When the band of the bend of CH bonded to two C and Hf (the 2nd highest in wavenumber of 6 such; one mode per cell) at the reacting site before the step O-H* + (O)2Hf(C5H5)(NMe2)* → (O)3Hf(C5H5)* + HNMe2 (earlier: HfCp(NMe2)3 binds at O-H and loses NMe2 as HNMe2, then the grafted group loses NMe2 as HNMe2 to another O-H) on amorphous SiO2 with a surface OH density of 4.1 nm⁻² (1.5 nm² per periodic cell) is calculated with DFT-PBEsol (remark: not checked against measurements; one small patch, and a learned potential made the glass; rough, from few k-points), the infrared intensity (per cell, summed over both in-plane directions) is 0.1 km/mol.